Computed values

ordered Hf0.5Zr0.5O2 [Pc, monoclinic], F–C complex (F_O–C_O), polar orthorhombic phase, Hf and Zr in alternate (001) planes, charge -2, spin 1/2, on the O site with 1 Hf and 2 Zr at a mean 2.11 Å and the O site with 2 Hf and 2 Zr at a mean 2.19 Å, about C1 symmetry, nucleus: Zr with 6 O at 2.11 to 2.43 Å and 1 F at 2.14 Å, with the most spin; r²SCAN on HSE06 geometries (remark: not checked against measurements); C_Q(⁹¹Zr): 20.7 MHz
monoclinic ZrO2 [P21/c, monoclinic], Ta–Hf complex (Ta_Zr–Hf_Zr), charge 0, spin 1/2, about C1 symmetry, nucleus: Zr with 7 O at 2.05 to 2.29 Å, 3.44 Å from the atom with the most spin; r²SCAN on HSE06 geometries (remark: not checked against measurements); C_Q(⁹¹Zr): -22.1 MHz